DFT results

Formula & Symmetry & Case & Theory & M$_{tot}$ per cell [μB] & Maximum local spin moment [μB] \\
\hline
InGa$_2$Al$_3$P$_6$ & P31m & neutral vacancy on the aluminum sublattice, 36 atoms per supercell & GGA-PBE & 1.072 & 0.153 \\